First-principles data

[TM] Mg4Pt2Ag (space group #166), (10-11)-oriented surface, 11.5 Å thin film (remark: doubtful): electronic density of states near the Fermi level (within about 0.2 eV) = 0.371 states/eV per atom
[DFT (PBEsol)] AgAu3Sn (space group #15): electronic density of states near the Fermi level (within about 0.2 eV) = 0.277 states/eV per atom, Hill shear modulus = 22.05 GPa, Hill-averaged Young's modulus = 62.54 GPa, Poisson's ratio (Hill) = 0.418, longitudinal sound velocity vl (polycrystalline) = 3.230 km s⁻¹, transverse sound velocity vt of the polycrystalline aggregate = 1.211 km s⁻¹